Calculated properties

Sc2Co3Ni (P63/mmc, no. 194) / r2SCAN + spin-orbit coupling / magnetic anisotropy constant 0.44 MJ/m³ / magnetic anisotropy energy 0.074 meV per magnetic atom / magnetic anisotropy field 2.2 T / magnetic hardness parameter 1.49 / bound on the energy product 49 kJ/m³